DFT results

## TiNi2Al (P63/mmc), neutral Ni-on-Ti antisite, 32-atom cell
DFT (r2SCAN) results
density of states within about 0.4 eV of the Fermi level: 0.636 states/eV per atom

## Zr2Ir6B (P4/mmm), tungsten on the zirconium site, 1 in every 8 substituted
r2SCAN-L results
density of states within about 0.4 eV of the Fermi level: 0.416 states/eV per atom

## Sc5Se8 (C2/m), neutral missing scandium atom (site 3 of 3), cell size N_atoms = 26
DFT (PBEsol) results
remark: doubtful: the cell, or its vacuum, may be too small for this result
density of states within about 0.4 eV of the Fermi level: 0.418 states/eV per atom

## HfZrCGe (P-6m2), neutral Ge vacancy (next to 6 Zr), 32-atom cell
TM results
density of states within about 0.4 eV of the Fermi level: 0.417 states/eV per atom

## Nb2RuCo3 (P63/mmc), iridium on the ruthenium site, 1 in every 6 substituted
DFT (PBEsol) results
density of states within about 0.4 eV of the Fermi level: 1.287 states/eV per atom
spin polarisation near the Fermi level: -3.50 %
net spin moment of the cell: 5.772 μB
largest spin moment on one atom: 0.284 μB

## V2ZnN (R-3m), neutral missing zinc atom, cell size N_atoms = 28
DFT (PBEsol) results
density of states within about 0.4 eV of the Fermi level: 0.643 states/eV per atom

## Fe2Co3Pd3 (P3m1)
HISS results
density of states within about 0.4 eV of the Fermi level: 0.289 states/eV per atom
spin polarisation near the Fermi level: -31.37 %
largest spin moment on one atom: 3.486 μB

## Nb7Au (P4/mmm), tantalum on the niobium site (site 3 of 3), 1 in every 28 substituted
WC results
density of states within about 0.4 eV of the Fermi level: 0.902 states/eV per atom